DFT results

Compound; System; Functional; Remark; Result
clean Ru(0001); "reaction Hf(MeCp)2Me(OMe) → C14H19HfO* + H* (by C-H scission; Hf(MeCp)2Me(OMe) = methoxo(methyl)bis(methylcyclopentadienyl)hafnium), in-plane cell area 1.01 nm²"; RPBE//r²SCAN+rVV10; "not checked against measurements; other bonds change too"; final-state energy with products adsorbed, relative to reactants at infinite separation 0.65 eV
amorphous HfO2 with 6.7 OH per nm², carrying the product of O-H* + Ru(cymene)(chd) → O-Ru(cymene)(chd·H)*; reaction Ru(cymene)(chd·H)* + H2 → RuH(cymene)(chd·H)* + H* (with that H on an atom that held the fragment), 1.19 nm² cell, gas at 10 Pa; transition-state theory on HSE06-D3(BJ)//r²SCAN+rVV10; "not checked against measurements; a by-product's leaving isn't counted; a lower path may exist; a product has no bond to the surface, and might desorb; one patch of a glass that a learned potential made; other bonds change too; with estimated vibrations"; "log10 of the net rate per site in s⁻¹ at 150 °C, ignoring competing reactions -13.6; log10 of the net rate per site in s⁻¹ at 250 °C, ignoring competing reactions -10.2; log10 of the net rate per site in s⁻¹ at 350 °C, ignoring competing reactions -7.9; log10 of the net rate per site in s⁻¹ at 450 °C, ignoring competing reactions -6.3"
a-SiO2 (4.1 OH/nm²); "reaction [C7H5O2]* + HfCl4 → Cl* + [C7H5O2]HfCl3 at a full inhibitor layer of benzoic acid (bound by PhCOOH + OH* → C7H5O2* + H2O; 3.4 per nm²), in-plane cell area 1.45 nm²"; r²SCAN+rVV10; "an unconfirmed saddle; one patch of a glass that a learned potential made; the slab has a lower form"; "Bader atomic charge of the Si atom taking part in the reaction, at the transition state 3.27 e; Bader atomic charge of the O atom taking part in the reaction, at the transition state -1.35 e; Bader atomic charge of the Hf atom taking part in the reaction, at the transition state 2.49 e; Bader atomic charge of the Cl atom taking part in the reaction, at the transition state -0.69 e"
clean TiN(100); "reaction [C6H6N]* + Cu(dmap)2 → dmap* + [C6H6N]Cu(dmap) (Cu(dmap)2 = bis(1-dimethylamino-2-propoxo)copper) at a full inhibitor layer of aniline (bound by aniline → C6H6N* + ½ H2; 4.5 per nm²), in-plane cell area 1.78 nm²"; rev-vdW-DF2//r²SCAN+rVV10; "not checked against measurements; from a constrained structure, not a true saddle; its electronic state is in doubt"; "apparent barrier (transition state vs. separated reactants) 4.94 eV; energy barrier with respect to the adsorbed state 5.60 eV"
clean W(110); "trimethylaluminium adsorbed on a full inhibitor layer of butanethiol (bound by BuSH → C4H9S* + ½ H2; 6.1 per nm²), less one molecule per cell,, 1.48 nm² periodic slab, gas held at 10 Pa"; transition-state theory on r²SCAN+rVV10; "not checked against measurements; the reference layer relaxed to a lower form; with estimated vibrations"; log10(equilibrium coverage) of the molecularly adsorbed species at 250 °C, as a fraction of sites and with reactions neglected -8.4
bare Cu(111); "reaction Ru(tmm)(CO)3 → Ru(tmm)(CO)2* + CO* (Ru(tmm)(CO)3 = tricarbonyl(trimethylenemethane)ruthenium) at a full inhibitor layer of hexafluoroacetylacetone (enol) (bound by Hhfac → C5HO2F6* + ½ H2; 2.7 per nm²), less one molecule per cell,, 1.48 nm² cell, gas at 10 Pa"; transition-state theory on rev-vdW-DF2//r²SCAN+rVV10; "not checked against measurements; the inhibitors move aside, over an unknown barrier; with estimated vibrations"; "log10(k_rev/s⁻¹) at 250 °C 5.5; log10 of forward reaction events per site per second at 250 °C, disregarding the reverse reaction -0.2"